With GGA-PBEsol, we obtain for ordered PbS₀.₄Te₀.₆ [C2/m] (remark: doubtful: it relaxed to a cell whose proportions differ from the given one's by over 8%) a computed direct band gap of 0.482 eV.

Calculations on AuAlS₂ [C2/c] (+1.5% biaxial strain in the (001) plane, other dimensions held) with GW (G0W0@HSE06) yield a computed direct band gap of 2.183 eV.

With PBE0, we obtain for HgCdZn2Te4 [P-4m2] a computed direct band gap of 1.982 eV.

Calculations on SbInO3 [R3c] with GGA-PBEsol yield a computed direct band gap of 3.260 eV.

Calculations on ordered GeS₀.₅Te₀.₅ [Cm] (+1% biaxial strain in the (100) plane) with B3PW91 yield a computed direct band gap of 1.294 eV.

Calculations on Hf₃S₄Se₂ [P3m1] with HISS+SOC yield a computed direct band gap of 2.467 eV.

With HSE, we obtain for CdPb2Se3 [P-3m1] a computed direct band gap of 1.021 eV, a directionally averaged hole effective mass (harmonic mean) of 0.372 mₑ, a polycrystalline shear modulus in the Voigt-Reuss-Hill approximation of 22.13 GPa, a Hill-averaged Young's modulus of 58.69 GPa, an elastic constant C11 of 83.07 GPa and an elastic constant C12 of 43.85 GPa.

With DD-r2SCANH, we obtain for Cd₂Ge₂AsP₃ [C2] (-2% uniaxial strain along [100]) a computed direct band gap of 1.368 eV.

With DSH, we obtain for CsRb2At3 [P-3m1] a computed direct band gap of 5.488 eV.

With HSE, we obtain for CdSiAsP [I2₁2₁2₁] (on the lattice of ZnSiAsP) a computed direct band gap of 2.021 eV.

Calculations on SrTa₂S₅O [Cm] (-1% uniaxial strain along [001]) with WC yield a computed direct band gap of 1.331 eV.

Calculations on LaSi₂NbO₈ [I4̄m2] with HSE yield a computed direct band gap of 3.892 eV.